PBEsol run on ScRhAgAu (Pmmm) finished: polycrystalline longitudinal sound velocity = 4.643 km s⁻¹, polycrystalline transverse sound velocity = 2.425 km s⁻¹, Debye temperature derived from elastic moduli = 319.7 K
PBEsol run on cubic antiperovskite Ba3SnO finished: polycrystalline longitudinal sound velocity = 3.678 km s⁻¹, polycrystalline transverse sound velocity = 2.182 km s⁻¹, Debye temperature derived from elastic moduli = 228.3 K
PBEsol run on YSc3Pt4Sb4 (No. 215) finished: polycrystalline longitudinal sound velocity = 4.556 km s⁻¹, polycrystalline transverse sound velocity = 2.463 km s⁻¹, Debye temperature derived from elastic moduli = 294.2 K
PET-OMAD-S (machine-learned potential) run on TiTaW2 (F-43m) finished: polycrystalline longitudinal sound velocity = 4.195 km s⁻¹, polycrystalline transverse sound velocity = 1.745 km s⁻¹, Debye temperature derived from elastic moduli = 232.9 K
PBEsol run on CuAgAl2Se4 (No. 82) finished: polycrystalline longitudinal sound velocity = 4.457 km s⁻¹, polycrystalline transverse sound velocity = 2.163 km s⁻¹, Debye temperature derived from elastic moduli = 255.7 K
MACE-MPA-0 (machine-learned potential) run on HfFe4Pd (No. 216) finished: polycrystalline longitudinal sound velocity = 5.497 km s⁻¹, polycrystalline transverse sound velocity = 2.940 km s⁻¹, Debye temperature derived from elastic moduli = 408.5 K
PBEsol run on ordered Sr2SnSi0.5Ge1.5 (No. 8) finished: polycrystalline longitudinal sound velocity = 3.989 km s⁻¹, polycrystalline transverse sound velocity = 2.319 km s⁻¹, Debye temperature derived from elastic moduli = 255.4 K
PET-OMat-S (machine-learned potential) run on Na3VO4 (P-43m) finished: polycrystalline longitudinal sound velocity = 5.684 km s⁻¹, polycrystalline transverse sound velocity = 3.089 km s⁻¹, Debye temperature derived from elastic moduli = 412.2 K
r2SCAN run on Gd5ScTeO12 (No. 1) finished: polycrystalline longitudinal sound velocity = 5.699 km s⁻¹, polycrystalline transverse sound velocity = 3.042 km s⁻¹, Debye temperature derived from elastic moduli = 422.1 K
HSE06 run on ordered Ba1.5Sr1.5Zn (No. 71) finished: polycrystalline longitudinal sound velocity = 2.723 km s⁻¹, polycrystalline transverse sound velocity = 1.649 km s⁻¹, Debye temperature derived from elastic moduli = 150.7 K
PET-OMat-S (machine-learned potential) run on K2SiCl6 (No. 225) finished: polycrystalline longitudinal sound velocity = 3.071 km s⁻¹, polycrystalline transverse sound velocity = 1.770 km s⁻¹, Debye temperature derived from elastic moduli = 195.2 K
LDA run on LiScAgAl (No. 216) finished: polycrystalline longitudinal sound velocity = 5.874 km s⁻¹, polycrystalline transverse sound velocity = 3.459 km s⁻¹, Debye temperature derived from elastic moduli = 453.7 K
SevenNet-0 (machine-learned potential) run on Ca2AgCd (No. 225) finished: polycrystalline longitudinal sound velocity = 3.366 km s⁻¹, polycrystalline transverse sound velocity = 1.726 km s⁻¹, Debye temperature derived from elastic moduli = 191.3 K
PBEsol run on Sr3CaS3O (No. 38) finished: polycrystalline longitudinal sound velocity = 4.617 km s⁻¹, polycrystalline transverse sound velocity = 2.808 km s⁻¹, Debye temperature derived from elastic moduli = 321.1 K
PBEsol run on Zr6Ti4CuAg (No. 139) finished: polycrystalline longitudinal sound velocity = 4.938 km s⁻¹, polycrystalline transverse sound velocity = 2.427 km s⁻¹, Debye temperature derived from elastic moduli = 303.9 K
PBEsol run on ZnCuSnSiAs4 (No. 82) finished: polycrystalline longitudinal sound velocity = 4.419 km s⁻¹, polycrystalline transverse sound velocity = 2.152 km s⁻¹, Debye temperature derived from elastic moduli = 255.6 K
PBEsol run on V2MoN3 (No. 155) finished: polycrystalline longitudinal sound velocity = 9.804 km s⁻¹, polycrystalline transverse sound velocity = 5.915 km s⁻¹, Debye temperature derived from elastic moduli = 939.9 K
PBEsol run on AlGaSSe2 (No. 9) finished: polycrystalline longitudinal sound velocity = 3.500 km s⁻¹, polycrystalline transverse sound velocity = 1.834 km s⁻¹, Debye temperature derived from elastic moduli = 203.7 K
PBEsol run on ordered LiMg0.25Zn0.75As (No. 215) finished: polycrystalline longitudinal sound velocity = 5.108 km s⁻¹, polycrystalline transverse sound velocity = 3.105 km s⁻¹, Debye temperature derived from elastic moduli = 392.8 K
PBEsol run on Fe3Mo3Ge2 (No. 155) finished: polycrystalline longitudinal sound velocity = 5.554 km s⁻¹, polycrystalline transverse sound velocity = 2.681 km s⁻¹, Debye temperature derived from elastic moduli = 380.8 K
PBEsol run on In4Ni4Bi3Sb (No. 215) finished: polycrystalline longitudinal sound velocity = 3.582 km s⁻¹, polycrystalline transverse sound velocity = 1.694 km s⁻¹, Debye temperature derived from elastic moduli = 205.9 K
PBEsol run on ordered BeZnTe1.5S0.5 (No. 6) finished: polycrystalline longitudinal sound velocity = 4.462 km s⁻¹, polycrystalline transverse sound velocity = 2.530 km s⁻¹, Debye temperature derived from elastic moduli = 296.7 K
PBEsol run on PdPtTe10 (P-1) finished: polycrystalline longitudinal sound velocity = 3.098 km s⁻¹, polycrystalline transverse sound velocity = 1.620 km s⁻¹, Debye temperature derived from elastic moduli = 177.7 K
PBEsol run on ordered SiSe1.5S0.5 (No. 5) finished: polycrystalline longitudinal sound velocity = 3.509 km s⁻¹, polycrystalline transverse sound velocity = 2.102 km s⁻¹, Debye temperature derived from elastic moduli = 238.3 K
PET-OMat-S (machine-learned potential) run on ScNbRh4 (No. 216) finished: polycrystalline longitudinal sound velocity = 5.835 km s⁻¹, polycrystalline transverse sound velocity = 3.088 km s⁻¹, Debye temperature derived from elastic moduli = 406.8 K
PBEsol run on ordered GaSi0.25Ge0.75P (No. 8) finished: polycrystalline longitudinal sound velocity = 5.881 km s⁻¹, polycrystalline transverse sound velocity = 3.481 km s⁻¹, Debye temperature derived from elastic moduli = 417.5 K
r2SCAN run on Nb8TaW3 (No. 12) finished: polycrystalline longitudinal sound velocity = 4.621 km s⁻¹, polycrystalline transverse sound velocity = 1.729 km s⁻¹, Debye temperature derived from elastic moduli = 225.4 K
HSE06 run on CsKPb2O3 (C2) finished: polycrystalline longitudinal sound velocity = 2.298 km s⁻¹, polycrystalline transverse sound velocity = 1.322 km s⁻¹, Debye temperature derived from elastic moduli = 148.9 K
PBEsol run on Fe5Ru (C2/m) finished: polycrystalline longitudinal sound velocity = 6.228 km s⁻¹, polycrystalline transverse sound velocity = 3.344 km s⁻¹, Debye temperature derived from elastic moduli = 492.4 K
PET-OMAD-S (machine-learned potential) run on ordered In0.5Al0.25Ga0.25P0.5Sb0.5 (No. 8) finished: polycrystalline longitudinal sound velocity = 4.341 km s⁻¹, polycrystalline transverse sound velocity = 2.343 km s⁻¹, Debye temperature derived from elastic moduli = 260.3 K
PBEsol run on Sr4Au4InAg3 (No. 1) finished: polycrystalline longitudinal sound velocity = 3.078 km s⁻¹, polycrystalline transverse sound velocity = 1.467 km s⁻¹, Debye temperature derived from elastic moduli = 169.1 K
r2SCAN run on BaCaPd4Zn4 (Cmmm) finished: polycrystalline longitudinal sound velocity = 3.784 km s⁻¹, polycrystalline transverse sound velocity = 1.648 km s⁻¹, Debye temperature derived from elastic moduli = 204.3 K